Calculated properties

An O atom (neighbours Zn at 1.94 Å (which has 4 O), Zn at 1.97 Å (4 O), Zn at 2.07 Å (4 O), In at 2.14 Å (6 O)) in amorphous In-Zn oxide (In:Zn = 1:2) (defect-free, quenched sample 2) was studied in r2SCAN meta-GGA (remark: not checked against measurements; a learned potential made the glass), where its initial-state O 1s core-level shift (CLS) from the mean O binding energy in the defect-free film equals 0.44 eV.

Within detailed balance with unit sticking on RPBE//rev-vdW-DF2, TiI₃ adsorbed on the Si/Ti-terminated Ti₅Si₃(0001) surface (remark: the same calculation in rev-vdW-DF2 missed its lab check on binding energies; its magnetic state may differ from rev-vdW-DF2's) is found to have a log10 of the rate constant for desorption in s⁻¹ at 200 °C of -17.2, a log10 of the rate constant for desorption in s⁻¹ at 300 °C of -11.1 and a log10 of the rate constant for desorption in s⁻¹ at 400 °C of -6.8.

Within r2SCAN with semicore states, an O atom (bonded to 2 In and 1 Ga at 1.83 to 2.14 Å) in amorphous indium gallium zinc oxide with an atomic ratio of In:Ga:Zn = 4:2:3 (quenched structure 5, no defects) (remark: such values missed their lab check; a learned potential made the glass) is found to have a ¹⁷O quadrupolar coupling constant C_Q of 3.78 MHz.

one Ar atom on free-standing graphene with a six-atom hole (one ring) (TS geometry for crossing the membrane) was studied in r2SCAN+rVV10 (remark: within the noise), where its imaginary frequency along the reaction coordinate with the sheet fixed equals 31 cm^-1.

the reaction SiHI* → SiH* + I* on Si/Ti-terminated C54-TiSi2(131) (axes a < b < c) was studied in harmonic transition-state theory on rev-vdW-DF2 (remark: this method missed its lab check on barriers), where its log10(kf/s⁻¹) at 200 °C equals 11.9, its log10(kf/s⁻¹) at 300 °C equals 12.0, its log10(kf/s⁻¹) at 400 °C equals 12.0 and its common logarithm of the rate constant of the back reaction in s⁻¹ per site, at 300 °C and unit coverages equals 7.5.

Within HISS, F on O's site in amorphous InGaZnO4 of low density (5.24 g/cm³) (at an O site originally bonded to Zn at 1.99 Å, Zn at 2.00 Å, In at 2.05 Å, In at 2.16 Å, Fermi level at the conduction band minimum, against ½F2 and ½O2) (remark: a learned potential made the glass; not checked against measurements; one site in one model) is found to have a formation energy in charge state +1 of -0.16 eV.

the gas-phase oxidative addition Ru(chd)(CO)2 + Si2H6 → Ru(SiH3)2(chd)(CO)2 (chd: 1,3-cyclohexadiene) was studied in PBE0-D3(BJ)//ωB97X-D3(BJ) (remark: the same calculation in ωB97M-V missed its lab check on transition metals' reaction enthalpies; the path may end in a higher isomer of the product), where its 298 K reaction enthalpy equals -150.6 kJ mol⁻¹.

Within r2SCAN meta-GGA, lanthanum-doped wurtzite GaN (25% of cation sites) (zero stress, one Ga₃₆La₁₂N₄₈ special quasirandom structure (SQS)) (remark: not checked against measurements) is found to have an ε11^S (static, ⊥ c) of 14.74 and a static dielectric tensor component ε33 at fixed strain of 17.23.